Simulation summary

rs-ZnO with 4.17 cation% Na and 4.17 cation% B, fully relaxed Zn₄₄Na₂B₂O₄₈ supercell, one special quasi-random structure | r2SCAN+rVV10 (remark: not checked against measurements) | a-axis lattice constant 4.269 Å
Ca/Hf co-substituted Al₀.₇₅Sc₀.₂₅N in the layered hexagonal phase, kept flat, with cation-site fractions of 8.33% and 8.33%, respectively, fully relaxed Al₂₈Sc₁₂Hf₄Ca₄N₄₈ supercell, one special quasi-random structure | DFT (r2SCAN) (remark: not checked against measurements) | a-axis lattice constant 3.495 Å | cell parameter c 4.374 Å
polar orthorhombic (Pca21) ZrO2 with Al on 3.12% of the cation sites and V on 3.12% of the cation sites, stress-free, one quasi-random Zr30AlVO64 cell | hybrid DFT (HSE06) (remark: not checked against measurements) | a-axis lattice constant 5.295 Å | lattice constant b 5.038 Å | cell parameter c 5.070 Å
B1 MgO with 2 of its Mg atoms replaced by Ga and 1 Mg site left vacant, in 16 formula units, stress-free I4/mmm structure, most stable ordering found, pseudocubic frame with a ≤ b ≤ c | DFT (PBEsol) (remark: not checked against measurements) | a-axis lattice constant 4.202 Å | lattice parameter b 4.202 Å | unit-cell edge length c 4.218 Å | V_cell/Z 18.62 Å^3
elemental tin (I4₁/amd, No. 141), white-tin-type structure | DFT (r2SCAN) | cell parameter a 5.887 Å | cell parameter along the c axis 3.192 Å
MgO:Be (rock salt, 12 Be_Mg in 16 f.u.), stress-free C2/m structure, most stable ordering found, pseudocubic frame with a ≤ b ≤ c | r2SCAN+rVV10 (remark: not checked against measurements; the rock-salt cell is probably only metastable; the structure is a saddle, not a minimum) | a-axis lattice constant 3.724 Å | lattice parameter b 3.724 Å | unit-cell edge length c 4.138 Å | V_cell/Z 14.35 Å^3 | maximum deviation of the cell angles from 90° 0.5 °
Co-doped rocksalt ZnO with 4.17% of the cation sites substituted, fully relaxed Zn₄₆Co₂O₄₈ supercell, one special quasi-random structure | DFT-LDA (remark: not checked against measurements) | a-axis lattice constant 4.210 Å
polar orthorhombic (Pca21) Hf₀.₂₅Zr₀.₇₅O₂ with Sc on 12.5% of the cation sites and compensating vacancies on 3.12% of the O sites, fully relaxed Zr₂₁Hf₇Sc₄O₆₂ supercell, one special quasi-random structure | DFT (r2SCAN) (remark: not checked against measurements) | a-axis lattice constant 5.244 Å | lattice constant b 5.064 Å | cell parameter c 5.105 Å
rs-AlN with 4.17 cation% B and 4.17 cation% Lu, fully relaxed Al₄₄B₂Lu₂N₄₈ supercell, one special quasi-random structure | DFT (r2SCAN) (remark: not checked against measurements) | a-axis lattice constant 4.087 Å
Pca2₁ HfO₂ with 6.25% Sn on the cation sites, (001) film, biaxial strain ε = 0%, one quasi-random cation arrangement in a Hf₃₀Sn₂O₆₄ cell | DFT-LDA (remark: not checked against measurements) | a-axis lattice constant 5.186 Å | lattice constant b 4.977 Å | cell parameter c 5.001 Å
perovskite BaTiO3 with 2 K for Ba and 1 O vacancy in 8 formula units, lowest arrangement found, stress-free, space group Cm, pseudocubic axes a ≤ b ≤ c | DFT (PBEsol) (remark: not checked against measurements) | a-axis lattice constant 3.956 Å | lattice parameter b 3.956 Å | unit-cell edge length c 4.037 Å | V_cell/Z 63.19 Å^3 | average cation–anion–cation bond angle between linked octahedra 170.0 ° | maximum deviation of the cell angles from 90° 0.2 °
planar-constrained hexagonal h-ZnO with 8.33% of the cations replaced by Be, in-plane cell vectors of the wurtzite phase's (0001) plane scaled by -1% biaxial strain, one special quasi-random Zn₄₄Be₄O₄₈ cell | r2SCAN+rVV10 (remark: not checked against measurements) | a-axis lattice constant 3.146 Å | cell parameter c 5.064 Å
zinc blende AlN with Ga on 12.5% of the cation sites and Gd on 12.5% of the cation sites, stress-free, one quasi-random Al36Ga6Gd6N48 cell | DFT-LDA (remark: not checked against measurements) | a-axis lattice constant 4.466 Å
zinc blende ZnO with Na on 4.17% of the cation sites and Ga on 4.17% of the cation sites, stress-free, one quasi-random Zn44Na2Ga2O48 cell | DFT-LDA (remark: not checked against measurements) | a-axis lattice constant 4.505 Å
trigermanium tetranitride (P6₃/m, No. 176), β-Si₃N₄ structure | DFT (r2SCAN) | cell parameter a 8.057 Å | cell parameter along the c axis 3.087 Å
wurtzite GaN with Zn on 37.5% of the cation sites and Mo on 12.5% of the cation sites, stress-free, one quasi-random Ga24Zn18Mo6N48 cell | DFT (r2SCAN) (remark: not checked against measurements) | a-axis lattice constant 3.243 Å | cell parameter c 5.247 Å